Ge, S(Ge)–V(Ge) pair, at the measured lattice, charge +1, spin 1/2, about Cs symmetry, nucleus: Ge with 4 Ge at 2.44 to 2.47 Å, 4.19 Å from the atom with the most spin, mean of 2 alike by r2SCAN on HSE06 geometries (remark: probably depends on the cell's size; sensitive to the k-mesh; rough, as it's sensitive to the k-mesh; the isotropic part lacks core polarization) => isotropic ⁷³Ge hyperfine coupling a -7.01 MHz, axial ⁷³Ge hyperfine coupling b (A∥ = a + 2b) -2.41 MHz